Simulation summary

With r2SCAN+rVV10, we obtain for AlMeCl2 adsorbed on bare Si(100), with buckled dimers (p(2×2)) (coverage 0.85 per nm², intact) (remark: at best metastable, as a reacted form is lower in r2SCAN+rVV10) a net Bader charge on the adsorbate of -0.07 e and a vacuum level shift on adsorption of -0.44 eV.

With HSE06 on r2SCAN geometries, we obtain for interstitially incorporated Ru in amorphous La2Si2O7 (charge +1, Fermi level at mid-gap, mean over cells' lowest sites) (remark: not checked against measurements; a learned potential made the glass) a solution energy (against a free Ru atom) of -2.77 eV.

Calculations on SiH2F2/Mo(110) with optB88-vdW//rev-vdW-DF2 (remark: the same calculation in rev-vdW-DF2 missed its lab check on binding energies; some starts fell apart, so it may be short-lived) yield a harmonic free energy of adsorption at 10 Pa (200 °C) of -0.76 eV, a harmonic free energy of adsorption at 10 Pa (300 °C) of -0.51 eV and a harmonic free energy of adsorption at 10 Pa (400 °C) of -0.26 eV.

Calculations on an ordered monolayer of the phosphonic acid C12H27O3P (R-PO(OH)2 → RPO3H* + ½ H2, R = dodecyl) on clean Cu(111) single-crystal surface (3.64 molecules per nm², 1 per cell) with rev-vdW-DF2 (remark: this kind of calculation missed its lab check; such changes were mostly too negative) yield a change in work function on coating of -0.98 eV.

With rev-vdW-DF2, we obtain for SiH2I2 adsorbed on TiN(111) with O occupying all sites of the next N layer (coverage 1.08 per nm², intact) (remark: not checked against measurements; an idealized termination) an adsorption energy (negative if bound) of -0.41 eV.

With transition-state theory on r2SCAN+rVV10, we obtain for the reaction O-H* + HfCl4 → O-HfCl3* + HCl on β-Si3N4(0001) with 6.0 OH and 6.0 NH per nm² (1.50 nm² cell, gas at 10 Pa) (remark: this method missed its lab check on sticking probabilities; a lower path may exist; the slab has a lower form) a log10 of the reverse rate constant in s⁻¹ (250 °C) of 8.3 and a log10 of the reaction probability per collision (250 °C) of -6.5.

With GGA-PBEsol, we obtain for the Σ9 (110) twist grain boundary in fcc Ir (remark: not checked against measurements; the cut leaves faces that lie above the crystal's plain ones) a work of separation of 4.81 J/m².

Calculations on wurtzite AlN with 8.33% B on the cation sublattice ((0001) film at -3% biaxial strain, one quasi-random Al44B4N48 cell) with r2SCAN+rVV10 yield a volume per cation site of 19.04 Å³, a c/a ratio of 1.679, a mean internal parameter u of 0.3742 and a mean in-plane stress (positive if tensile) of -17.1 GPa.

Calculations on the reaction 3 Al(CH3)3(g) + NiCl2(g) → NiAl(s) + 2 Al(CH3)2Cl(g) + 5 CH3(g) with rev-vdW-DF2 (remark: this method missed its lab check, putting depositions too far uphill) yield an electronic reaction energy of 3.82 eV, a reaction free energy with each gas at 1 bar (200 °C) of 1.63 eV, a reaction free energy with each gas at 1 bar (300 °C) of 1.25 eV and a reaction free energy with each gas at 1 bar (400 °C) of 0.88 eV.

With r²SCAN, we obtain for an O atom (bonded to 1 In, 2 Ga and 1 Zn; 3.52 Å from the defect) at interstitial H (charge +1; as a hydroxyl; nearest metals Zn at 2.5 Å, Ga at 2.5 Å, In at 2.6 Å, Ga at 2.7 Å and In at 2.8 Å) in amorphous InGaZnO_x (In/Ga/Zn molar ratio 2/1/1) (remark: not checked against measurements; a learned potential made the glass; without the cell's charged background, about 0.2 eV higher per unit of positive charge; with the core hole its sign may differ) an initial-state O 1s binding-energy shift (relative to its element's mean in the defect-free film) of 0.10 eV and an initial-state O 1s binding-energy shift (relative to the same atom without the defect) of -0.08 eV.

Calculations on an intermediate in the gas-phase formation of AlHF2 and AlH2F from AlF3 and AlH3 via ligand exchange (singlet, with both the old and the new bonds) with ωB97M-V//ωB97X-D3(BJ) (remark: not checked against measurements) yield an enthalpy at 298 K relative to the separated reactants of -160.5 kJ/mol.

Calculations on the gas-phase reaction InMe2(NHiPr) → InMe2 + NHiPr with ωB97M(2)//PBE0-D3(BJ) (remark: not checked against measurements) yield a bond dissociation enthalpy at 298 K of 302.4 kJ/mol.